{"formula": "NiGe", "case": "(001) film, about 9 Å thick, with Al for the outermost Ge", "xc": "PBEsol", "remark": "doubtful", "density of states within about 0.2 eV of the Fermi level [states/eV per atom]": 0.459}
{"formula": "tetragonal Zr₂Ag(001) surface", "sg": "I4/mmm", "case": "film thickness 17.9 Å", "xc": "PBEsol", "density of states within about 0.2 eV of the Fermi level [states/eV per atom]": 1.054}
{"formula": "tetragonal Ti₂VN₃(001) surface", "sg": "I4/mmm", "case": "film thickness 18.8 Å", "xc": "r2SCAN+rVV10", "density of states within about 0.2 eV of the Fermi level [states/eV per atom]": 0.512}
{"formula": "hexagonal TiCu", "sg": "P6̄m2", "xc": "PBE", "density of states within about 0.2 eV of the Fermi level [states/eV per atom]": 1.194, "mean Fermi velocity [10⁵ m/s]": 2.741}
{"formula": "hexagonal AgRu(112̄0) surface", "sg": "P6̄m2", "case": "film thickness 5.4 Å", "xc": "RPBE", "density of states within about 0.2 eV of the Fermi level [states/eV per atom]": 1.188}
{"formula": "3C-Ag(001) surface", "case": "film thickness 4.1 Å", "xc": "PBEsol", "density of states within about 0.2 eV of the Fermi level [states/eV per atom]": 0.321}
{"formula": "rhombohedral Ca₂N(112̄0) surface", "sg": "R3̄m", "case": "film thickness 5.3 Å", "xc": "PBEsol", "density of states within about 0.2 eV of the Fermi level [states/eV per atom]": 0.631}
{"formula": "monoclinic AuSn₂Sb₂(001) surface", "sg": "C2/c", "case": "film thickness 13.0 Å", "xc": "r2SCAN", "density of states within about 0.2 eV of the Fermi level [states/eV per atom]": 0.363}
{"formula": "WC-type MoN(112̄0) surface", "case": "film thickness 8.6 Å", "xc": "PW91", "density of states within about 0.2 eV of the Fermi level [states/eV per atom]": 0.622}
{"formula": "hexagonal NbReSi(101̄0) surface", "sg": "P6̄2m", "case": "film thickness 5.9 Å", "xc": "RPBE", "density of states within about 0.2 eV of the Fermi level [states/eV per atom]": 0.997}
{"formula": "orthorhombic HfTiC", "sg": "Cmmm", "xc": "PBE", "density of states within about 0.2 eV of the Fermi level [states/eV per atom]": 0.597, "shear modulus (Hill average) [GPa]": 105.7, "Young's modulus (Hill average) [GPa]": 265.4}
{"formula": "ZrSnSe4", "sg": "P2/m", "xc": "LDA", "density of states within about 0.2 eV of the Fermi level [states/eV per atom]": 0.265, "shear modulus (Hill average) [GPa]": 17.80, "Young's modulus (Hill average) [GPa]": 46.21}
{"formula": "AgSc", "case": "film with its surfaces parallel to the (110) planes, thickness of about 7 Å, with substitution of the outermost Sc by Zn", "xc": "PBE", "density of states within about 0.2 eV of the Fermi level [states/eV per atom]": 0.594}
{"formula": "rhombohedral CuScAsCl", "sg": "R3m", "case": "2D sheet, number of layers: 2", "xc": "PBE+D3(BJ)", "density of states within about 0.2 eV of the Fermi level [states/eV per atom]": 0.939}
{"formula": "B2 CoAl", "sg": "Pm-3m", "xc": "r2SCAN", "density of states within about 0.2 eV of the Fermi level [states/eV per atom]": 0.325}
{"formula": "tetragonal CoNiAl₂", "sg": "P4/mmm", "xc": "LDA", "density of states within about 0.2 eV of the Fermi level [states/eV per atom]": 0.658, "mean Fermi velocity [10⁵ m/s]": 3.515, "spin polarisation near the Fermi level [%]": 4.29, "largest spin moment on one atom [μB]": 0.185}
{"formula": "monoclinic VReSi₄(100) surface", "sg": "C2/m", "case": "film thickness 3.9 Å", "xc": "PBEsol", "density of states within about 0.2 eV of the Fermi level [states/eV per atom]": 1.391}
{"formula": "Ti₂InC MAX phase(112̄0) surface", "case": "film thickness 6.2 Å", "xc": "PBE", "density of states within about 0.2 eV of the Fermi level [states/eV per atom]": 0.838}
{"formula": "orthorhombic CrCoCu(110) surface", "sg": "Imm2", "case": "film thickness 10.1 Å", "xc": "LDA", "remark": "doubtful", "density of states within about 0.2 eV of the Fermi level [states/eV per atom]": 1.044}
{"formula": "monoclinic HfWNi₄(100) surface", "sg": "C2/m", "case": "film thickness 3.9 Å", "xc": "PBE", "density of states within about 0.2 eV of the Fermi level [states/eV per atom]": 1.216}
{"formula": "B2 FeAl(110) surface", "case": "film thickness 8.2 Å", "xc": "PBE", "density of states within about 0.2 eV of the Fermi level [states/eV per atom]": 0.942, "spin polarisation near the Fermi level [%]": -57.19, "largest spin moment on one atom [μB]": 2.102}
{"formula": "Ti4CN", "sg": "I-4m2", "case": "(100) surface, 6.2 Å film", "xc": "PBEsol", "density of states within about 0.2 eV of the Fermi level [states/eV per atom]": 0.738}
{"formula": "rhombohedral NiFe(101̄0) surface", "sg": "R3̄m", "case": "film thickness 5.7 Å", "xc": "LDA", "density of states within about 0.2 eV of the Fermi level [states/eV per atom]": 1.161, "spin polarisation near the Fermi level [%]": -70.12, "largest spin moment on one atom [μB]": 2.950}
{"formula": "orthorhombic TiPtSi₂", "sg": "Pmn2₁", "xc": "RPBE", "density of states within about 0.2 eV of the Fermi level [states/eV per atom]": 0.428}